Q: What does r²SCAN give for the Nb-Fe-Ru-Ga compound NbFeRuGa (F$\bar{4}$3m)?
A: The rms displacement along one axis at 298 K (Nb) is 0.053 Å, the rms displacement along one axis at 298 K (Fe) is 0.060 Å, the rms displacement along one axis at 298 K (Ru) is 0.053 Å and the rms displacement along one axis at 298 K (Ga) is 0.063 Å.

Task: estimate the r²SCAN result for zinc tin oxide (Zn$_{3}$Sn$_{2}$O$_{7}$) (Cmc2$_{1}$).
Answer: rms displacement along one axis at 298 K (Zn) 0.082 Å, rms displacement along one axis at 298 K (Sn) 0.058 Å and rms displacement along one axis at 298 K (O) 0.083 Å